Calculations on Cd2(SO4)(OH)2 (P21/c) with HSE06 hybrid DFT yield a calculated band gap of 4.70 eV.
With r2SCAN meta-GGA, we obtain for Ga3NiSc3Si2 (P-62m) a stiffness matrix element C11 of 176 GPa, a stiffness matrix element C12 of 77.9 GPa, a stiffness matrix element C13 of 69.4 GPa, a stiffness matrix element C33 of 203 GPa and a stiffness matrix element C44 of 98.5 GPa.